DFT results

Crystal  Symmetry  System  Theory  Remark  e²qQ/h of ²⁷Al [MHz]  EFG asymmetry parameter η  net spin within the atom's Voronoi cell [electrons]  Site-projected net spin of s character (PAW sphere) [electrons]  Atomic p spin population ρ$_{p}$ (PAW sphere) [electrons]  N$_{d}$↑ − N$_{d}$↓ in the atom's PAW sphere [electrons]
alpha-aluminum oxide  R$\bar{3}$c  (H$_{\mathrm{i}}$–Va$_{\mathrm{O}}$) defect complex, charge 0, spin 1/2, about C1 symmetry, nucleus: Al with 5 O at 1.85 to 2.07 Å, 2.72 Å from the atom with the most spin  HSE06  this charge is never the stable one  4.52  0.40  0.149  0.034  0.037  0.014